Computed values

DFT (r2SCAN) predicts that the (32-51) twin interface in hcp Hf (remark: this method missed its lab check) has a grain boundary energy of 0.893 J/m² and an excess volume per area of 0.13 Å.
harmonic transition-state theory on optB88-vdW//rev-vdW-DF2 gives SiFI₂_ad → SiFI_ad + I_ad on δ-Ni₂Si (100) (Ni-terminated, axes b < a < c) (remark: the same calculation in rev-vdW-DF2 missed its lab check on barriers; no saddle, as the path falls straight to the products) a log10 of the forward rate constant in s⁻¹ (200 °C) of 11.7, a log10 of the forward rate constant in s⁻¹ (300 °C) of 11.8 and a log10 of the forward rate constant in s⁻¹ (400 °C) of 11.9.